Task: estimate the HSE06 on r2SCAN geometries result for a Zn atom (bonded to 4 O; 3.90 Å from the defect) at an O vacancy (charge +2; the missing O was bonded to 1 In and 2 Zn; nearest metals Zn at 2.0 Å, In at 2.2 Å, Zn at 2.4 Å, Ga at 2.7 Å and Ga at 2.7 Å) in amorphous InGaZnO$_{4}$ (a-InGaZnO$_{4}$) (remark: such values missed their lab check; a learned potential made the glass; the sign means little, as η is near 1).
Answer: C_Q (e²qQ/h) of ⁶⁷Zn -22.7 MHz

Q: What does r²SCAN give for Ga on Sb's site next to interstitial H in zinc-blende GaSb (F-43m) (charge -1, Cs but nearly C3v symmetry, local vibrational mode: the 2nd highest of 5, a bend or wag of H across its bonds to Ga and Ga) (remark: less sure, as it changed much with one k-point)?
A: The mode kinetic energy fraction on the defect H is 0.75, the kinetic energy fraction of the mode localized on a Ga neighbor at 1.70 Å from the defect H is 0.08, the fractional contribution to the mode kinetic energy from a Ga atom in the neighbourhood of the defect is 0.06, the kinetic energy fraction of the mode localized on a Ga neighbor at 1.62 Å from the defect H is 0.02 and the displacement angle θ relative to ⟨111⟩ (defect H) is 20 °.